Calculated properties

With PBEsol, we obtain for Nb$_4$WC$_2$N$_3$ (P3m1) a density of states within about 0.4 eV of the Fermi level of 0.342 states/eV per atom, a shear modulus (Hill average) of 191.6 GPa, a Young's modulus (Hill average) of 480.6 GPa, an elastic constant C11 of 572.7 GPa, an elastic constant C12 of 215.0 GPa and an elastic constant C13 of 152.0 GPa.
Calculations on lanthanum aluminum germanide (P$\bar{6}$m2) with r²SCAN yield a density of states within about 0.4 eV of the Fermi level of 0.264 states/eV per atom.
Calculations on a tin substitutional on aluminum (SnAl) in Heusler TiCu$_2$Al (1 in 8) with HSE06 yield a density of states within about 0.4 eV of the Fermi level of 0.347 states/eV per atom.
Calculations on AgSn2Bi (P21/m) with v2-sregTM yield a density of states within about 0.4 eV of the Fermi level of 0.451 states/eV per atom.
With rSCAN, we obtain for Sc$_2$Pt$_4$AlGe (Amm2) a density of states within about 0.4 eV of the Fermi level of 0.292 states/eV per atom.
Calculations on a neutral missing manganese atom (VMn) in MnPdP (P4/nmm) (24-atom cell) with TM yield a density of states within about 0.4 eV of the Fermi level of 0.515 states/eV per atom, a spin polarisation near the Fermi level of -38.84 %, a net spin moment of the cell of 13.2 μB and a largest spin moment on one atom of 2.048 μB.
Calculations on a neutral missing titanium atom (VTi) (site 2 of 2) in Ti$_2$Co$_2$Cu$_2$GaAl (P$\bar{4}$m2) (32-atom cell) with HSE06 yield a density of states within about 0.4 eV of the Fermi level of 0.541 states/eV per atom.
With r2SCAN+rVV10, we obtain for a calcium substitutional on nickel (CaNi) in L12 Ni$_3$In (1 in 24) a density of states within about 0.4 eV of the Fermi level of 0.794 states/eV per atom, a spin polarisation near the Fermi level of -42.57 %, a net spin moment of the cell of 5.336 μB and a largest spin moment on one atom of 0.476 μB.
With PBEsol, we obtain for a neutral missing copper atom (VCu) (site 2 of 2) in AuCu$_6$In (P$\bar{6}$m2) (24-atom cell) a density of states within about 0.4 eV of the Fermi level of 0.287 states/eV per atom.
With vdW-DF-cx, we obtain for Pb substituting for Mg in Ca3MgN (Pm-3m) (1 in 8) a density of states within about 0.4 eV of the Fermi level of 0.654 states/eV per atom.
With WC, we obtain for neutral interstitial hydrogen ($\mathrm{H_{i}}$) in rhodium (Fm$\bar{3}$m) (27-atom cell) a density of states within about 0.4 eV of the Fermi level of 1.377 states/eV per atom.
With PBEsol, we obtain for LaY$_2$Fe$_8$Ni (R3m) (remark: doubtful: the average over energy may be far from the value at the Fermi level itself, and can even change the other way) a density of states within about 0.4 eV of the Fermi level of 1.082 states/eV per atom.
Calculations on an yttrium substitutional on gadolinium (YGd) in GdSn$_3$ (P4/mmm) (1 in 8) with PBEsol yield a density of states within about 0.4 eV of the Fermi level of 0.803 states/eV per atom, a spin polarisation near the Fermi level of -6.41 %, a net spin moment of the cell of 6.827 μB and a largest spin moment on one atom of 6.959 μB.
Calculations on a hafnium substitutional on copper (HfCu) in Cu$_3$Sn (P6$_3$/mmc) (1 in 18) with r²SCAN yield a density of states within about 0.4 eV of the Fermi level of 0.275 states/eV per atom.
With TASK, we obtain for neutral vanadium on the molybdenum site in V$_6$MoFe (Pm$\bar{3}$) (32-atom cell) a density of states within about 0.4 eV of the Fermi level of 0.986 states/eV per atom.
With WC, we obtain for Si substituting for Al in AuAl (I4/mcm) (1 in 16) a density of states within about 0.4 eV of the Fermi level of 0.245 states/eV per atom.
With HSE06, we obtain for AgCd$_2$GaO$_4$ (I$\bar{4}$2m) a density of states within about 0.4 eV of the Fermi level of 0.011 states/eV per atom.
With r²SCAN, we obtain for a cadmium substitutional on antimony (CdSb) (4-fold site) in Ba$_2$Cu$_4$AsSb$_3$ (C222) (1 in 9) a density of states within about 0.4 eV of the Fermi level of 0.328 states/eV per atom.
Calculations on Sc$_5$Pt$_4$Zn (P4/mmm) with AM05 yield a density of states within about 0.4 eV of the Fermi level of 0.658 states/eV per atom.
Calculations on a tantalum substitutional on iron (TaFe) (next to 8 Fe) in D03 triiron aluminide (1 in 24) with r²SCAN yield a density of states within about 0.4 eV of the Fermi level of 0.788 states/eV per atom, a spin polarisation near the Fermi level of -54.12 %, a net spin moment of the cell of 54.1 μB and a largest spin moment on one atom of 2.710 μB.
With PBEsol, we obtain for Hf$_2$Co$_2$Pt$_2$ZnAl (P$\bar{4}$m2) a density of states within about 0.4 eV of the Fermi level of 0.602 states/eV per atom, a spin polarisation near the Fermi level of -10.36 % and a largest spin moment on one atom of 1.002 μB.
With MS-PBEl, we obtain for BaMgPdAl (R3m) a density of states within about 0.4 eV of the Fermi level of 0.708 states/eV per atom.
With LDA, we obtain for neutral zirconium on the titanium site (ZrTi) in Hf$_3$ZrTi$_2$N$_6$ (P4/mmm) (48-atom cell) a density of states within about 0.4 eV of the Fermi level of 0.381 states/eV per atom.
Calculations on a molybdenum substitutional on hafnium (MoHf) (site 1 of 2) in Hf$_2$CSe (R3m) (1 in 14) with HSE06 yield a density of states within about 0.4 eV of the Fermi level of 0.185 states/eV per atom.